RhCo4Ni in P3m1, no. 156, at 2 GPa | GGA-PBE | calculated band gap 0.00 eV
Sc2InN3 in Immm, no. 71, at 6 GPa | HSEsol | calculated band gap 2.18 eV
CaIn2Al2 in Imm2, no. 44, keeping the SrIn2Al2 lattice | GGA-PBE | calculated band gap 0.00 eV
Ag3In3BiSb in Pm, no. 6 | revPBE | calculated band gap 0.00 eV